DFT results

At the DD-RSH-CAM level, a Si dopant on a Zn site in zinc selenide shows a r_min(Si–Se), charge state q = +2 of 2.29 angstrom, a Δr(Si) from the lattice site, q = +2 of 0.01 angstrom, a r_min(Si–Se), charge state q = 0 of 2.52 angstrom and a Δr(Si) from the lattice site, q = 0 of 0.43 angstrom.